First-principles data

At the ωB97M-V//r2SCAN+rVV10 level, the ligand transfer F* + AlCl(CH3)2 → CH3* + AlFCl(CH3), which hands CH3 to a top Hf atom (originally bonded to 5 F and 3 O; already with 1 CH3 in place of as many F) on F-covered monoclinic HfO₂(-111), 18.3 F atoms/nm² (1.31 nm² cell) (remark: r2SCAN+rVV10 missed its lab check on barriers; a higher saddle may lie on the way; a lower path may exist; a surface atom is also pulled from its site; the barrier may be largely the molecule's release from another site; the starting surface has a lower form; the surface is metastable, as it has a lower form) shows a reaction barrier with respect to the adsorbed reactant of 1.50 eV, a transition-state energy relative to the separated reactants of -0.05 eV and a reverse activation energy from the adsorbed products of 0.93 eV. At the LAK on r2SCAN geometries level, an In atom (bonded to 6 O at 2.09 to 2.41 Å) in amorphous In2O3 (defect-free, quenched sample 1) (remark: such values missed their lab check, which had only other elements; a learned potential made the glass) shows a quadrupole coupling constant C_Q of ¹¹⁵In of 261 MHz. According to ωB97M-V without VV10//ωB97X-D3(BJ), gaseous GeMe2(vinyl) (name: dimethyl(vinyl)germanium) (remark: not checked against measurements) has an average static electronic dipole polarizability of 13.2 Å^3. At the PBE0-D3(BJ) level, the gas-phase reaction SiH2F2 → SiHF2 + H shows a R(Si-H_LG) in the reactant, LG = leaving group of 1.473 Å, a total Wiberg-Mayer bond index to the leaving ligand of 0.90, a relaxed force constant of the dissociating bond of 299 N/m, a q_Bader(leaving ligand) in the reactant of -0.67 e and a D_e (frozen fragment geometries) of 400 kJ/mol. At the r2SCAN+rVV10 level, Ca-doped tetragonal (P42/nmc) ZrO₂ with Ca on 3.12% of cation sites and compensating vacancies on 1.56% of O sites (clamped to the polar phase's (111) plane at -1% biaxial strain, in its own lowest orientation, one quasi-random Zr31CaO63 cell) (remark: this method missed its lab check) shows a ΔE relative to the polar Pca2_1 film of 7.2 meV per formula unit. At the harmonic transition-state theory on optB88-vdW//rev-vdW-DF2 level, cyclo[CH₂CH₂CHCHCH]* decomposition to adsorbed cyclopentadiene and adsorbed atomic hydrogen on Al-terminated Al₃Ti(110) (remark: the same calculation in rev-vdW-DF2 missed its lab check on barriers) shows a log10 of the forward rate constant in s⁻¹ at 200 °C of 3.6, a log10 of the forward rate constant in s⁻¹ at 300 °C of 5.3, a log10 of the forward rate constant in s⁻¹ at 400 °C of 6.5 and a base-10 logarithm of the per-site reverse rate constant in s⁻¹ at 300 °C and unit coverages of 7.7. At the HSE06 on r2SCAN+rVV10 geometries level, Sr dopant on the Hf site at the 180° (100) domain wall in orthorhombic Pca2_1 Hf₀.₅Zr₀.₅O₂ (with the tetragonal pattern reversed and the polar layers in register, cations ordered in planes that alternate along c, charge -2, defect at (0, 0, 0) of the non-polar parent's cell, one defect per 51 Å² of wall) (remark: not checked against measurements; uncorrected for its images' field, which can attract the wall) shows an E_bind (defect–wall, positive when attractive) of 0.285 eV and an absolute value of the defect energy difference between the two domains of 0.011 eV. At the harmonic transition-state theory on rev-vdW-DF2 level, the Langmuir–Hinshelwood step cyclo[CCH(O)CH₂CHCHCH](a) + O(a) → cyclo[CCH(O)CHCHCHCH](a) + OH(a) over Ru(10-11) (remark: this method missed its lab check on barriers; a much lower path may exist) shows a log10(k_f/s⁻¹) at 200 °C, per site at unit coverages of -2.8, a log10(k_f/s⁻¹) at 300 °C, per site at unit coverages of 0.0, a log10(k_f/s⁻¹) at 400 °C, per site at unit coverages of 2.0 and a base-10 logarithm of the per-site reverse rate constant in s⁻¹ at 300 °C and unit coverages of 0.5.